Relaxed structures from a DFT study of N on O's site near the interface of amorphous HfO2 on amorphous InGaZn4O7

They can include metastable forms and reference structures, such as a clean host or a free molecule. Learned potentials proposed many of the starting structures, and made any amorphous part.

A periodic cell (Ga11Hf40In11NO156Zn44, charge +2, net moment 1 μB), relaxed in r2SCAN:
263
Lattice="11 0 0 0 11 0 0 0 26.5684" pbc="T T T"
O 10.913 7.107 0.553
O 2.948 6.644 0.662
In 1.497 2.531 0.882
O 6.665 8.944 0.919
O 9.708 9.481 0.92
Zn 7.344 7.103 1.144
Zn 0.128 10.806 1.098
O 6.17 5.55 1.342
O 5.144 0.042 1.395
O 1.374 4.525 1.435
Zn 5.877 1.849 1.48
O 1.83 9.989 1.594
Zn 2.664 8.332 1.72
In 8 10.475 1.652
O 10.861 1.612 2.021
Zn 4.434 6.042 1.982
Zn 3.337 0.09 2.18
Zn 10.147 7.927 2.202
O 7.78 1.437 2.327
O 2.642 1.878 2.5
Zn 5.493 9.205 2.593
O 5.417 3.267 2.651
O 8.911 4.14 2.687
Zn 6.942 4.391 2.729
Ga 9.283 2.37 2.784
O 8.404 7.274 2.792
O 4.219 7.827 2.834
Zn 1.449 5.195 3.21
O 3.443 5.449 3.59
O 0.117 6.55 3.622
O 7.041 9.974 3.582
Zn 0.975 1.868 3.733
In 3.734 3.253 3.775
O 10.258 9.203 3.921
O 4.064 10.541 3.967
In 9.04 5.742 4.138
Zn 5.826 0.303 4.412
O 1.707 3.569 4.418
O 9.972 1.888 4.516
O 2.202 8.375 4.507
O 7.106 4.896 4.646
Zn 8.229 8.768 4.553
Ga 3.591 7.014 4.674
Zn 10.175 10.961 4.747
Ga 0.411 7.986 4.764
O 1.318 0.32 5.078
O 5.018 2.074 5.053
Ga 2.778 10.042 5.141
Zn 6.377 3.372 5.486
O 8.291 7.22 5.683
O 5.082 7.41 5.667
Zn 1.062 4.721 5.919
O 10.072 4.988 5.855
Zn 9.581 3.094 6.112
Zn 6.538 6.159 6.115
O 8.893 10.372 6.089
O 2.432 6.126 6.222
O 6.032 10.861 6.378
Ga 1.204 1.369 6.64
O 0.125 7.945 6.568
O 7.79 2.427 6.72
Zn 5.383 8.995 6.738
Zn 4.699 1.312 6.796
Ga 7.716 0.512 6.941
O 0.493 3.024 6.91
O 5.354 4.515 6.873
O 3.318 9.505 6.854
In 9.479 6.593 7.336
O 2.868 1.14 7.396
Zn 10.237 9.578 7.379
Zn 3.723 5.308 7.499
Zn 2.004 7.688 7.558
O 0.07 0.35 7.678
O 7.636 5.538 7.957
O 6.364 8.35 8.332
In 6.596 3.667 8.418
O 5.248 2.033 8.515
Ga 2.689 10.48 8.455
O 7.72 0.282 8.748
Zn 0.657 3.894 8.719
O 10.71 5.582 8.716
O 9.421 8.404 8.743
O 3.491 6.922 8.83
O 1.448 9.14 8.798
O 2.622 4.169 8.873
Zn 3.326 2.378 9.214
Ga 0.246 0.942 9.43
Zn 4.654 8.373 9.438
Zn 5.765 0.563 9.641
In 6.752 6.474 9.598
O 4.213 10.266 9.58
O 2.051 0.796 9.818
O 10.69 2.615 9.813
In 7.729 9.36 9.794
O 5.356 4.911 10.019
In 10.967 8.965 10.313
Zn 8.296 1.364 10.425
O 7.38 3.127 10.399
In 3.3 5.53 10.445
O 10.116 10.899 10.383
Ga 10.309 5.929 10.454
O 6.072 8.018 10.843
O 8.453 6.133 10.856
O 4.083 2.108 11.038
O 0.58 7.122 11.032
O 6.929 10.994 11.098
Zn 5.585 3.365 11.352
In 3.335 0.001 11.518
O 8.967 8.884 11.496
Zn 8.439 4.275 11.611
O 10.435 4.563 11.71
Zn 10.788 2.636 11.775
O 1.592 9.808 11.907
O 2.303 4.601 12.07
O 3.728 6.908 12.081
Zn 2.08 7.968 12.145
O 9.101 1.607 12.292
Zn 9.433 10.637 12.259
Zn 2.751 2.675 12.401
Zn 8.312 7.395 12.513
Ga 5.18 7.972 12.556
O 4.724 9.763 12.574
Zn 6.401 10.787 12.946
O 1.026 1.83 12.99
Zn 0.589 5.443 13.053
O 5.145 4.016 13.158
O 6.565 7.053 13.395
O 3.715 0.961 13.457
O 8.183 4.106 13.537
Zn 3.491 5.127 13.607
O 1.396 7.124 13.743
Zn 1.05 10.885 13.682
O 6.545 1.62 13.784
O 9.557 6.664 13.836
Ga 8.274 2.271 13.851
Zn 6.484 5.111 13.925
O 10.222 9.982 13.904
Zn 10.743 8.118 14.301
O 7.175 9.609 14.31
O 2.958 3.226 14.406
O 10.946 4.264 14.62
Zn 4.088 10.28 14.582
Hf 4.811 2.247 14.67
O 4.536 8.226 14.703
O 2.188 9.757 14.864
Hf 1.15 2.7 15.005
O 9.307 1.523 15.182
Hf 9.266 5.245 15.266
O 3.108 5.775 15.432
Hf 2.591 7.735 15.36
Hf 8.771 10.307 15.41
Hf 6.535 7.857 15.504
O 0.961 0.874 15.647
O 7.246 5.894 15.575
O 4.776 0.695 16.016
O 5.1 3.778 16.044
O 0.651 7.953 16.116
O 8.492 8.326 16.105
O 8.179 3.759 16.203
O 7.568 0.44 16.603
O 10.246 9.988 16.724
O 1.865 3.31 16.845
Hf 1.314 10.251 16.856
O 5.369 6.556 16.999
O 5.895 9.094 17.026
Hf 3.393 4.662 17.106
O 9.768 5.983 17.05
O 2.923 8.757 17.137
Hf 8.757 2.086 17.192
Hf 6.594 4.718 17.325
Hf 10.15 7.952 17.472
Hf 5.835 0.059 17.656
O 10.265 3.487 18.04
O 1.927 0.651 18.127
Hf 4.472 7.934 18.148
O 10.127 1.028 18.347
O 7.254 2.845 18.314
O 2.957 6.233 18.362
Hf 0.917 2.273 18.533
O 4.892 4.29 18.496
O 0.491 9.224 18.636
O 7.676 5.847 18.727
O 8.793 8.619 18.922
O 4.683 9.891 18.974
O 7.413 0.23 19.075
Hf 9.578 5.084 19.132
O 5.093 1.511 19.235
O 0.157 6.613 19.159
O 2.297 3.785 19.279
Hf 9.29 10.591 19.546
O 5.554 7.355 19.823
Hf 1.778 5.674 20.046
Hf 4.198 3.263 20.076
Hf 7.623 7.57 20.185
Hf 7.186 1.984 20.288
O 8.625 3.604 20.383
Hf 1.106 8.92 20.45
O 0.625 1.983 20.562
Hf 4.379 10.995 20.581
O 2.627 7.549 20.746
O 2.405 10.417 20.711
O 10.899 4.631 20.756
O 8.933 1.098 20.876
O 8.92 6.331 20.926
O 10.78 10.354 21.017
O 5.908 3.435 21.128
O 3.395 1.731 21.238
O 3.566 5.018 21.234
O 8.294 9.468 21.272
O 6.147 0.534 21.511
Hf 9.973 2.72 21.564
Hf 4.662 7.304 21.668
O 4.759 9.379 21.824
Hf 1.65 0.872 21.956
O 10.91 7.9 21.978
O 6.705 7.839 22.101
O 1.356 5.817 22.353
Hf 10.151 5.854 22.443
Hf 6.68 9.903 22.564
O 7.892 2.547 22.73
O 5.642 5.861 22.818
Hf 9.875 9.836 22.827
O 1.759 3.032 22.97
Hf 6.553 4.065 22.972
O 1.348 9.699 22.975
O 10.885 1.122 23.068
Hf 2.869 4.591 23.11
O 10.295 3.906 23.228
O 8.227 5.455 23.447
O 3.525 7.404 23.383
Hf 1.477 7.64 23.366
O 8.246 10.879 23.518
O 4.594 3.487 23.646
O 8.802 8.226 23.748
O 2.646 0.743 23.891
Hf 7.062 7.069 24.111
O 10.909 6.704 24.434
O 5.683 0.755 24.49
O 6.125 8.947 24.456
Hf 7.777 1.507 24.615
Hf 0.417 2.528 24.572
Hf 4.074 2.009 24.844
O 10.585 9.745 24.802
Zn 9.061 4.201 24.939
O 2.499 5.651 24.854
Hf 1.598 10.351 24.942
O 7.094 3.585 24.998
O 9.498 2.159 25.215
O 1.906 8.331 25.241
O 5.522 6.277 25.397
Hf 3.787 7.197 25.425
O 2.308 2.921 25.558
Hf 9.817 8.066 25.631
O 10.908 4.198 25.761
N 3.62 10.241 25.845
O 8.152 6.991 25.918
Hf 5.803 10.255 26.029
O 0.835 0.882 26.078
O 7.484 0.351 26.318
Zn 5.863 4.444 26.304
Hf 1.075 5.682 26.396
O 4.043 9.077 26.442
O 4.96 2.684 26.482

A periodic cell (Ga11Hf40In11NO156Zn44, charge +2, net moment 1 μB), relaxed in r2SCAN:
263
Lattice="11 0 0 0 11 0 0 0 26.5684" pbc="T T T"
O 4.296 8.791 0.038
O 2.96 6.549 0.629
O 10.938 7.128 0.561
In 1.518 2.541 0.85
O 6.754 8.976 0.924
O 9.725 9.505 0.926
Zn 7.348 7.117 1.146
Zn 0.146 10.826 1.092
O 6.173 5.564 1.333
O 1.349 4.514 1.442
O 5.188 0.018 1.5
Zn 5.909 1.836 1.474
Zn 2.84 8.406 1.474
O 1.847 10.004 1.545
In 8.009 10.517 1.634
O 10.875 1.624 2.02
Zn 4.42 6.04 1.963
Zn 3.344 0.092 2.168
Zn 10.172 7.943 2.208
O 7.803 1.464 2.326
O 2.65 1.891 2.481
O 5.413 3.274 2.624
Zn 5.53 9.193 2.554
O 8.908 4.158 2.689
Zn 6.936 4.4 2.723
Ga 9.304 2.393 2.779
O 8.42 7.286 2.802
O 4.236 7.834 2.841
Zn 1.462 5.202 3.208
O 3.448 5.459 3.601
O 0.117 6.541 3.647
O 7.052 9.986 3.592
Zn 0.991 1.874 3.716
In 3.739 3.257 3.762
O 10.264 9.202 3.934
O 4.033 10.576 3.991
In 9.045 5.743 4.141
Zn 5.809 0.285 4.407
O 1.715 3.566 4.431
O 9.97 1.903 4.517
Zn 8.222 8.732 4.496
O 7.098 4.91 4.647
Ga 3.627 7.074 4.601
O 2.204 8.38 4.564
Zn 10.157 10.972 4.726
Ga 0.417 7.981 4.776
O 1.302 0.334 5.079
O 5.026 2.085 5.051
Ga 2.76 10.058 5.152
Zn 6.371 3.387 5.485
O 8.274 7.228 5.693
O 5.064 7.42 5.696
Zn 1.049 4.722 5.92
O 10.054 4.99 5.873
Zn 9.569 3.095 6.106
Zn 6.527 6.171 6.113
O 8.894 10.416 6.099
O 2.391 6.118 6.266
O 6.018 10.874 6.4
Ga 1.197 1.381 6.632
O 0.102 7.954 6.581
O 7.775 2.45 6.742
Zn 4.689 1.336 6.791
Zn 5.376 9.009 6.752
Ga 7.703 0.535 6.941
O 0.471 3.022 6.926
O 5.35 4.526 6.89
O 3.313 9.529 6.87
In 9.462 6.595 7.34
O 2.862 1.169 7.404
Zn 10.2 9.583 7.351
Zn 3.708 5.318 7.482
Zn 1.994 7.684 7.545
O 0.118 0.313 7.689
O 7.614 5.568 8.003
In 6.593 3.688 8.427
O 6.349 8.371 8.379
Ga 2.668 10.491 8.438
O 5.233 2.053 8.534
Zn 0.64 3.904 8.721
O 10.686 5.589 8.736
O 9.41 8.419 8.748
O 7.716 0.299 8.754
O 3.504 6.928 8.844
O 1.488 9.11 8.839
O 2.605 4.176 8.908
Zn 3.322 2.388 9.207
Ga 0.227 0.946 9.423
Zn 4.626 8.395 9.459
Zn 5.771 0.557 9.609
In 6.716 6.503 9.644
O 4.198 10.291 9.585
O 2.034 0.811 9.818
O 10.656 2.612 9.806
In 7.727 9.374 9.802
O 5.344 4.923 10.068
In 10.956 8.956 10.287
Zn 8.285 1.373 10.431
O 7.361 3.13 10.418
In 3.293 5.558 10.446
O 10.117 10.893 10.39
Ga 10.282 5.932 10.468
O 8.428 6.144 10.887
O 6.009 8.062 10.902
O 6.913 0.004 11.095
O 4.05 2.106 11.082
O 0.545 7.127 11.065
Zn 5.571 3.368 11.372
In 3.287 0.005 11.468
O 8.949 8.887 11.504
Zn 8.419 4.28 11.62
O 10.42 4.556 11.714
Zn 10.753 2.625 11.766
O 1.589 9.805 11.923
O 2.291 4.64 12.087
O 3.716 6.923 12.127
Zn 2.045 7.958 12.173
O 9.088 1.591 12.307
Zn 2.679 2.732 12.316
Zn 9.45 10.628 12.264
Zn 8.316 7.406 12.542
Ga 5.15 8.008 12.634
O 4.7 9.867 12.643
O 1.028 1.809 12.943
Zn 6.46 10.791 12.947
Zn 0.543 5.448 13.075
O 5.147 4.027 13.19
O 6.569 7.065 13.42
O 3.652 0.901 13.514
O 8.181 4.1 13.544
Zn 3.511 5.159 13.583
Zn 1.058 10.829 13.688
O 6.544 1.626 13.788
O 1.388 7.106 13.774
Ga 8.287 2.271 13.876
Zn 6.503 5.129 13.927
O 9.564 6.641 13.854
O 10.221 9.956 13.908
O 2.984 3.056 14.319
Zn 10.738 8.099 14.345
O 7.184 9.609 14.314
O 10.939 4.224 14.616
Hf 4.866 2.284 14.729
O 4.54 8.205 14.679
Zn 4.112 10.224 14.682
O 2.206 9.697 14.871
Hf 1.126 2.638 14.982
O 9.34 1.526 15.193
Hf 9.274 5.221 15.294
O 3.098 5.701 15.417
Hf 2.584 7.678 15.402
Hf 8.784 10.302 15.422
Hf 6.556 7.844 15.533
O 0.97 0.81 15.594
O 7.259 5.883 15.595
O 4.786 0.667 15.993
O 5.09 3.755 16.069
O 0.667 7.911 16.149
O 8.495 8.321 16.118
O 8.169 3.737 16.202
O 7.563 0.453 16.579
O 10.27 9.957 16.71
O 1.874 3.271 16.772
Hf 1.332 10.226 16.871
O 5.372 6.571 16.994
O 5.891 9.103 17.02
O 9.781 5.978 17.062
O 2.946 8.763 17.138
Hf 8.747 2.078 17.222
Hf 3.369 4.65 17.164
Hf 6.612 4.729 17.366
Hf 10.16 7.945 17.509
Hf 5.851 0.067 17.68
O 10.267 3.488 18.038
O 1.938 0.659 18.094
Hf 4.486 7.934 18.175
O 10.147 1.013 18.324
O 7.258 2.87 18.333
O 2.955 6.258 18.34
Hf 0.912 2.274 18.52
O 4.898 4.304 18.504
O 7.688 5.842 18.726
O 0.5 9.232 18.65
O 8.801 8.637 18.934
O 4.705 9.895 18.979
O 7.449 0.265 19.05
O 5.099 1.508 19.215
O 2.312 3.817 19.183
Hf 9.582 5.09 19.153
O 0.163 6.638 19.173
Hf 9.312 10.6 19.575
O 5.595 7.384 19.833
Hf 4.197 3.26 20.087
Hf 1.779 5.667 20.081
Hf 7.646 7.628 20.248
Hf 7.199 1.999 20.321
O 8.644 3.622 20.387
O 0.624 2.002 20.527
Hf 1.118 8.893 20.468
Hf 4.381 0.004 20.583
O 2.67 7.542 20.709
O 2.415 10.392 20.696
O 10.923 4.643 20.756
O 8.957 1.119 20.869
O 8.936 6.351 20.937
O 10.815 10.367 21.031
O 5.902 3.442 21.116
O 3.366 1.728 21.192
O 3.519 4.952 21.235
O 8.308 9.496 21.284
O 6.158 0.546 21.488
Hf 9.991 2.74 21.575
Hf 4.677 7.349 21.684
O 4.762 9.417 21.845
Hf 1.619 0.846 21.926
O 10.943 7.902 21.998
O 6.716 7.9 22.138
O 1.372 5.841 22.347
Hf 10.163 5.886 22.473
Hf 6.661 9.962 22.636
O 7.863 2.548 22.697
O 5.669 5.87 22.733
O 1.705 3.035 22.929
Hf 9.907 9.846 22.858
O 10.863 1.13 23.04
Hf 6.533 4.069 22.983
O 1.355 9.694 22.996
Hf 2.854 4.555 23.141
O 10.286 3.932 23.228
O 3.564 7.438 23.384
Hf 1.517 7.64 23.424
O 8.239 5.467 23.456
O 8.279 10.89 23.537
O 4.592 3.459 23.635
O 2.619 0.764 23.799
O 8.841 8.234 23.761
Hf 7.087 7.077 24.118
O 5.693 0.646 24.365
O 10.933 6.733 24.471
O 6.125 8.928 24.478
Hf 7.752 1.5 24.638
Hf 0.415 2.531 24.561
O 2.452 5.708 24.803
O 10.622 9.765 24.832
Hf 4.09 1.929 24.856
Zn 9.065 4.198 24.941
O 7.107 3.575 24.987
Hf 1.645 10.396 24.967
O 9.486 2.159 25.188
O 5.565 6.191 25.326
O 2.013 8.411 25.268
Hf 3.876 7.22 25.442
O 2.342 2.939 25.508
Hf 9.825 8.096 25.665
O 10.925 4.188 25.756
O 8.169 7.002 25.926
N 3.571 10.893 25.944
O 0.797 0.935 26.052
Hf 5.691 10.214 26.065
O 7.386 0.387 26.33
Zn 5.877 4.427 26.303
O 5.026 2.638 26.45
Hf 1.093 5.692 26.396

A periodic cell (Ga11Hf40In11NO156Zn44, charge +3), relaxed in r2SCAN:
263
Lattice="11 0 0 0 11 0 0 0 26.5684" pbc="T T T"
O 10.895 7.095 0.56
O 2.953 6.595 0.709
O 9.56 9.483 0.81
In 1.425 2.376 0.949
O 6.586 8.929 1.032
Zn 7.367 7.11 1.122
O 2.692 10.072 1.053
O 5.434 0.245 1.345
O 6.2 5.571 1.315
Zn 5.949 2.094 1.468
O 1.357 4.436 1.455
Zn 2.991 8.281 1.744
In 7.912 10.494 1.747
Zn 4.433 5.818 2.03
O 10.816 1.72 2.08
Zn 10.088 8.035 2.171
Zn 3.742 0.266 2.27
O 7.786 1.519 2.267
O 2.666 1.818 2.553
O 5.325 3.441 2.665
O 8.888 4.203 2.718
Ga 9.28 2.439 2.818
Zn 6.94 4.47 2.765
O 8.379 7.311 2.789
O 4.357 7.65 2.925
Zn 5.757 8.846 2.904
Zn 1.382 5.148 3.218
O 3.361 5.405 3.629
O 0.099 6.54 3.622
Zn 0.926 1.85 3.734
O 7.099 9.977 3.688
In 3.684 3.238 3.843
O 10.285 9.21 3.916
O 4.149 10.435 3.983
In 9.037 5.797 4.157
O 2.225 8.375 4.392
Zn 5.852 0.292 4.47
O 1.662 3.529 4.452
O 9.909 1.887 4.564
O 7.102 4.927 4.682
Ga 3.579 6.95 4.724
Ga 0.439 7.973 4.738
Zn 8.334 8.86 4.745
Zn 10.204 10.977 4.738
O 5.04 2.056 5.039
O 1.34 0.309 5.074
Ga 2.788 10.022 5.128
Zn 6.38 3.386 5.497
O 8.301 7.233 5.72
O 5.085 7.405 5.685
Zn 1.047 4.725 5.936
O 10.066 5.002 5.872
Zn 9.576 3.11 6.137
O 8.929 10.369 6.109
O 2.437 6.13 6.227
Zn 6.541 6.164 6.165
O 6.052 10.854 6.416
O 0.159 7.949 6.544
Ga 1.217 1.385 6.632
O 7.78 2.431 6.74
Zn 4.721 1.322 6.81
Zn 5.372 8.989 6.768
O 3.306 9.482 6.839
O 0.497 3.033 6.929
O 5.334 4.492 6.88
Ga 7.742 0.518 6.961
O 2.883 1.132 7.375
In 9.491 6.596 7.359
Zn 10.32 9.576 7.409
Zn 3.72 5.3 7.527
Zn 2.007 7.69 7.576
O 0.072 0.376 7.668
O 7.623 5.54 7.96
O 6.371 8.345 8.342
In 6.593 3.664 8.429
Ga 2.688 10.486 8.445
O 5.248 2.027 8.533
Zn 0.657 3.89 8.738
O 10.722 5.584 8.727
O 9.443 8.403 8.741
O 7.741 0.283 8.761
O 3.483 6.927 8.839
O 1.419 9.164 8.773
O 2.622 4.168 8.883
Zn 3.329 2.379 9.224
Ga 0.246 0.948 9.428
Zn 4.661 8.369 9.455
Zn 5.769 0.552 9.649
In 6.752 6.468 9.615
O 4.208 10.26 9.568
O 2.055 0.803 9.805
O 10.684 2.615 9.824
In 7.746 9.356 9.792
O 5.349 4.909 10.021
In 10.979 8.969 10.334
Zn 8.299 1.367 10.429
O 7.379 3.13 10.406
O 10.126 10.898 10.384
In 3.294 5.53 10.455
Ga 10.319 5.932 10.464
O 8.461 6.133 10.858
O 6.074 8.015 10.852
O 4.082 2.102 11.047
O 0.603 7.12 11.024
O 6.934 10.986 11.099
Zn 5.585 3.36 11.356
In 3.335 0.003 11.515
O 8.976 8.88 11.497
Zn 8.446 4.274 11.613
O 10.44 4.563 11.717
Zn 10.79 2.635 11.784
O 1.594 9.805 11.9
O 2.3 4.595 12.076
O 3.731 6.901 12.092
Zn 2.089 7.967 12.148
O 9.102 1.606 12.292
Zn 9.43 10.639 12.258
Zn 2.752 2.673 12.411
Zn 8.309 7.395 12.513
Ga 5.179 7.973 12.563
O 4.719 9.763 12.569
Zn 6.399 10.78 12.943
O 1.026 1.825 13.001
Zn 0.596 5.438 13.06
O 5.144 4.01 13.158
O 6.565 7.052 13.398
O 3.708 0.959 13.462
O 8.182 4.102 13.538
Zn 3.499 5.128 13.601
O 1.39 7.128 13.74
Zn 1.047 10.886 13.68
O 6.541 1.613 13.779
Ga 8.268 2.267 13.846
O 9.557 6.66 13.83
Zn 6.481 5.108 13.919
O 10.221 9.984 13.905
Zn 10.736 8.119 14.291
O 7.167 9.608 14.314
O 2.962 3.228 14.416
O 10.949 4.26 14.625
Zn 4.086 10.28 14.583
Hf 4.811 2.239 14.667
O 4.533 8.231 14.701
O 2.181 9.766 14.865
Hf 1.153 2.699 15.009
O 9.292 1.512 15.178
Hf 9.262 5.24 15.254
Hf 2.585 7.739 15.35
O 3.106 5.78 15.42
Hf 8.765 10.304 15.409
Hf 6.534 7.851 15.501
O 7.243 5.887 15.571
O 0.946 0.883 15.672
O 4.78 0.693 16.021
O 5.106 3.778 16.036
O 0.645 7.957 16.108
O 8.491 8.316 16.094
O 8.177 3.753 16.202
O 7.575 0.426 16.629
O 10.234 9.986 16.733
O 1.873 3.305 16.854
Hf 1.304 10.247 16.852
O 9.758 5.971 17.044
O 5.362 6.548 16.99
O 5.892 9.087 17.031
Hf 3.398 4.661 17.082
O 2.915 8.756 17.132
Hf 8.763 2.083 17.183
Hf 6.59 4.707 17.309
Hf 10.144 7.94 17.458
Hf 5.832 0.05 17.661
O 10.271 3.476 18.038
O 1.929 0.63 18.146
Hf 4.464 7.933 18.132
O 7.256 2.83 18.313
O 2.948 6.224 18.349
O 10.128 1.026 18.356
Hf 0.926 2.261 18.53
O 4.888 4.283 18.485
O 0.487 9.207 18.63
O 7.667 5.843 18.719
O 8.781 8.611 18.9
O 4.675 9.884 18.987
O 7.393 0.207 19.103
Hf 9.575 5.07 19.116
O 0.149 6.589 19.141
O 5.089 1.507 19.248
O 2.291 3.773 19.293
Hf 9.284 10.58 19.528
O 5.535 7.335 19.805
Hf 1.776 5.674 20.017
Hf 4.193 3.266 20.063
Hf 7.613 7.538 20.134
Hf 7.182 1.978 20.284
O 8.614 3.599 20.388
Hf 1.106 8.931 20.438
O 0.653 1.984 20.58
Hf 4.377 10.996 20.593
O 2.618 7.554 20.736
O 10.888 4.612 20.751
O 2.408 10.418 20.767
O 8.933 1.096 20.869
O 8.921 6.326 20.898
O 10.78 10.362 21.001
O 5.907 3.447 21.119
O 3.575 5.042 21.205
O 3.405 1.741 21.258
O 8.325 9.451 21.259
O 6.129 0.538 21.548
Hf 9.983 2.708 21.543
Hf 4.647 7.308 21.639
O 4.748 9.36 21.842
O 10.905 7.897 21.939
Hf 1.676 0.894 21.986
O 6.712 7.824 22.057
O 1.331 5.801 22.34
Hf 10.14 5.848 22.412
Hf 6.706 9.868 22.523
O 7.859 2.539 22.721
O 5.636 5.88 22.8
Hf 9.868 9.831 22.788
Hf 6.542 4.104 22.936
O 1.279 9.695 23.02
O 10.909 1.165 23.07
O 1.834 3.047 23.067
Hf 2.899 4.668 23.092
O 10.267 3.882 23.237
Hf 1.445 7.629 23.35
O 8.217 5.476 23.412
O 3.471 7.231 23.362
O 8.241 10.907 23.457
O 4.607 3.531 23.667
O 8.822 8.236 23.731
O 2.721 0.679 23.942
Hf 7.05 7.109 24.082
O 10.888 6.711 24.399
O 6.233 9.016 24.428
Hf 7.685 1.526 24.526
Hf 0.405 2.576 24.573
O 5.637 0.812 24.703
O 10.52 9.819 24.846
Hf 4.014 2.108 24.9
Zn 9.021 4.284 24.93
O 2.437 5.559 24.916
O 7.135 3.603 24.982
Hf 1.606 10.345 24.97
O 1.9 8.313 25.219
O 9.462 1.982 25.257
O 5.521 6.323 25.361
Hf 3.723 7.113 25.435
Hf 9.795 8.043 25.636
O 2.243 2.868 25.661
O 10.793 4.193 25.773
O 8.146 6.96 25.891
O 0.723 0.885 26.008
Hf 5.825 10.264 26.115
O 7.699 0.164 26.21
O 4.142 9.004 26.218
Zn 9.842 0.207 26.251
Zn 5.903 4.532 26.25
N 3.36 10.188 26.331
O 4.94 2.846 26.49
Hf 1.032 5.608 26.47
